{"formula": "oxygen-vacancy–hydrogen complex near the interface of an amorphous Al₂O₃ film on amorphous In₃GaZn₂O₈", "case": "5.2 Å into the a-Al₂O₃ from interface 1", "xc": "r2SCAN", "remark": "one site in one model; a nearby site is lower; a lower state of another sort isn't counted; a lower structure may be missing; the passivant doesn't stay bonded at the defect; binding against interstitial H probably comes from the glass's unlike sites, not an attraction; includes a wider rearrangement of the stack; not checked against measurements", "H binding energy relative to interstitial H 5.8 Å into a-Al₂O₃, positive if bound, E_F at midgap of a-In₃GaZn₂O₈ [eV]": 0.98}